| crystal | space group | functional | remark | HSE06 mean altermagnetic band splitting [eV] |
|---|---|---|---|---|
| FeMoF6 | P2/c | a study of an altermagnet's splitting in HSE06 (with r²SCAN+U's k-mesh correction) | from a coarse k-mesh | 0.009 |